Computed values

formula	space group	theory	density [g/cm³]	energy above competing phases [meV/atom]	experimental value
silica	I4/mcm	r²SCAN+D3	2.68	447	SiO2 (amorphous, fused silica): density 2.21 g/cm³ (298 K)